- cubic Ba₂NpRuO₆ (space group Fm3̄m, #225): r2SCAN+U mean net atomic charge of Ba from Bader analysis 1.58 e, mean net atomic charge of Np from Bader analysis 2.44 e, mean net atomic charge of Ru from Bader analysis 1.81 e, mean net atomic charge of O from Bader analysis -1.24 e
- tetragonal CrPd₉Sb₂ (space group P4/mmm, #123): DFT-r2SCAN mean net atomic charge of Cr from Bader analysis 0.97 e, mean net atomic charge of Pd from Bader analysis -0.26 e, mean net atomic charge of Sb from Bader analysis 0.67 e
- monoclinic Ag₆Ga₅Al (space group C2/m, #12): DFT-r2SCAN mean net atomic charge of Ag from Bader analysis -0.24 e, mean net atomic charge of Ga from Bader analysis 0.09 e, mean net atomic charge of Al from Bader analysis 0.96 e
- Bi3O5 (space group P-1): DFT-r2SCAN mean net atomic charge of Bi from Bader analysis 2.04 e, mean net atomic charge of O from Bader analysis -1.23 e
- orthorhombic LaZnIn₂ (space group Cmcm, #63): DFT-r2SCAN mean net atomic charge of La from Bader analysis 1.39 e, mean net atomic charge of Zn from Bader analysis -0.42 e, mean net atomic charge of In from Bader analysis -0.48 e
- orthorhombic NiPd₆Al (space group Cmmm, #65): DFT-r2SCAN mean net atomic charge of Ni from Bader analysis 0.41 e, mean net atomic charge of Pd from Bader analysis -0.39 e, mean net atomic charge of Al from Bader analysis 1.93 e
- cubic TiTaMn₂ (space group Fm3̄m, #225): DFT-r2SCAN mean net atomic charge of Ti from Bader analysis 1.27 e, mean net atomic charge of Ta from Bader analysis 0.47 e, mean net atomic charge of Mn from Bader analysis -0.87 e
- monoclinic zinc orthotellurate (space group C2/c, #15): DFT-r2SCAN mean net atomic charge of Zn from Bader analysis 1.37 e, mean net atomic charge of Te from Bader analysis 3.43 e, mean net atomic charge of O from Bader analysis -1.26 e
- hexagonal Sc₃IrGa₃Ge₂ (space group P6̄2m, #189): DFT-r2SCAN mean net atomic charge of Sc from Bader analysis 1.54 e, mean net atomic charge of Ir from Bader analysis -1.83 e, mean net atomic charge of Ga from Bader analysis 0.10 e, mean net atomic charge of Ge from Bader analysis -1.55 e
- monoclinic Cs₂Ag₂Ni(SCN)₆·2H₂O (space group P2₁/c, #14): r2SCAN+rVV10 mean net atomic charge of Cs from Bader analysis 0.87 e, mean net atomic charge of Ag from Bader analysis 0.46 e, mean net atomic charge of Ni from Bader analysis 1.40 e, mean net atomic charge of C from Bader analysis 0.54 e, mean net atomic charge of O from Bader analysis -1.22 e, mean net atomic charge of N from Bader analysis -1.40 e
- monoclinic VNi₄Pt (space group P2₁/m, #11): DFT-r2SCAN mean net atomic charge of V from Bader analysis 1.22 e, mean net atomic charge of Ni from Bader analysis -0.09 e, mean net atomic charge of Pt from Bader analysis -0.85 e
- monoclinic RbV₂PS₁₀ (space group Pc, #7): r2SCAN+rVV10 mean net atomic charge of Rb from Bader analysis 0.85 e, mean net atomic charge of V from Bader analysis 1.52 e, mean net atomic charge of P from Bader analysis 1.75 e, mean net atomic charge of S from Bader analysis -0.56 e
- monoclinic Ti₂Mo (space group C2/m, #12): DFT-r2SCAN mean net atomic charge of Ti from Bader analysis 0.83 e, mean net atomic charge of Mo from Bader analysis -1.65 e
- monoclinic K₂Cu₂TeO₆ (space group C2/m, #12): r2SCAN+U mean net atomic charge of K from Bader analysis 0.86 e, mean net atomic charge of Cu from Bader analysis 1.18 e, mean net atomic charge of Te from Bader analysis 3.35 e, mean net atomic charge of O from Bader analysis -1.24 e
- CuSbTe (space group Pnma): r2SCAN+rVV10 mean net atomic charge of Cu from Bader analysis 0.15 e, mean net atomic charge of Sb from Bader analysis 0.18 e, mean net atomic charge of Te from Bader analysis -0.33 e
- orthorhombic strontium zinc oxysulfide (space group P2₁2₁2₁, #19): DFT-r2SCAN mean net atomic charge of Sr from Bader analysis 1.57 e, mean net atomic charge of Zn from Bader analysis 1.06 e, mean net atomic charge of O from Bader analysis -1.39 e, mean net atomic charge of S from Bader analysis -1.25 e
- rhombohedral RbK₂LaCl₆ (space group R3, #146): r2SCAN+rVV10 mean net atomic charge of Rb from Bader analysis 0.87 e, mean net atomic charge of K from Bader analysis 0.87 e, mean net atomic charge of La from Bader analysis 2.12 e, mean net atomic charge of Cl from Bader analysis -0.79 e
- Sc10Ga3Sb3 (space group P-62m): DFT-r2SCAN mean net atomic charge of Sc from Bader analysis 1.29 e, mean net atomic charge of Ga from Bader analysis -2.23 e, mean net atomic charge of Sb from Bader analysis -2.05 e
- KAmW4O12 (space group P4/mmm): r2SCAN+U mean net atomic charge of K from Bader analysis 0.84 e, mean net atomic charge of Am from Bader analysis 1.84 e, mean net atomic charge of W from Bader analysis 2.95 e, mean net atomic charge of O from Bader analysis -1.21 e
- monoclinic Pd₆Cu₂Sn (space group C2/m, #12): DFT-r2SCAN mean net atomic charge of Pd from Bader analysis -0.22 e, mean net atomic charge of Cu from Bader analysis 0.24 e, mean net atomic charge of Sn from Bader analysis 0.84 e
- triclinic C₆H₁₀FNO₄ (space group P1̄, #2): r2SCAN+rVV10 mean net atomic charge of C from Bader analysis 0.77 e, mean net atomic charge of H from Bader analysis 0.23 e, mean net atomic charge of O from Bader analysis -1.22 e, mean net atomic charge of N from Bader analysis -1.32 e, mean net atomic charge of F from Bader analysis -0.67 e
- monoclinic Na₃ScRh₂O₆ (space group C2/m, #12): DFT-r2SCAN mean net atomic charge of Na from Bader analysis 0.87 e, mean net atomic charge of Sc from Bader analysis 2.06 e, mean net atomic charge of Rh from Bader analysis 1.27 e, mean net atomic charge of O from Bader analysis -1.20 e
- Ac2Pt3GaSi4 (space group P-4m2): DFT-r2SCAN mean net atomic charge of Ac from Bader analysis 1.75 e, mean net atomic charge of Pt from Bader analysis -1.64 e, mean net atomic charge of Ga from Bader analysis 0.01 e, mean net atomic charge of Si from Bader analysis 0.35 e
- triclinic Li₈NbO₆ (space group P1̄, #2): DFT-r2SCAN mean net atomic charge of Li from Bader analysis 0.88 e, mean net atomic charge of Nb from Bader analysis 2.39 e, mean net atomic charge of O from Bader analysis -1.57 e
- IrPtB (space group P21/m): DFT-r2SCAN mean net atomic charge of Ir from Bader analysis -0.22 e, mean net atomic charge of Pt from Bader analysis -0.24 e, mean net atomic charge of B from Bader analysis 0.45 e
- δ-Ni₂Al₃ (space group P3̄m1, #164): DFT-r2SCAN mean net atomic charge of Ni from Bader analysis -2.67 e, mean net atomic charge of Al from Bader analysis 1.78 e
- monoclinic FeRh₂Se₄ (space group Cm, #8): DFT-r2SCAN mean net atomic charge of Fe from Bader analysis 0.94 e, mean net atomic charge of Rh from Bader analysis 0.29 e, mean net atomic charge of Se from Bader analysis -0.38 e
- hexagonal RbAs₄O₆I (space group P6/mmm, #191): r2SCAN+rVV10 mean net atomic charge of Rb from Bader analysis 0.90 e, mean net atomic charge of As from Bader analysis 1.73 e, mean net atomic charge of O from Bader analysis -1.20 e, mean net atomic charge of I from Bader analysis -0.60 e
- CsNa3Tl2I6 (space group C2/m): r2SCAN+rVV10 mean net atomic charge of Cs from Bader analysis 0.79 e, mean net atomic charge of Na from Bader analysis 0.87 e, mean net atomic charge of Tl from Bader analysis 0.59 e, mean net atomic charge of I from Bader analysis -0.77 e
- trigonal RbLiBiF₆ (space group P3̄1c, #163): DFT-r2SCAN mean net atomic charge of Rb from Bader analysis 0.94 e, mean net atomic charge of Li from Bader analysis 0.92 e, mean net atomic charge of Bi from Bader analysis 2.53 e, mean net atomic charge of F from Bader analysis -0.73 e
- C11H13ON4Cl (space group P1): r2SCAN+rVV10 mean net atomic charge of C from Bader analysis 0.23 e, mean net atomic charge of H from Bader analysis 0.13 e, mean net atomic charge of O from Bader analysis -1.20 e, mean net atomic charge of N from Bader analysis -0.70 e, mean net atomic charge of Cl from Bader analysis -0.26 e
- Sr3Pd4Sb4 (space group Pmmm): r2SCAN+rVV10 mean net atomic charge of Sr from Bader analysis 1.43 e, mean net atomic charge of Pd from Bader analysis -0.66 e, mean net atomic charge of Sb from Bader analysis -0.41 e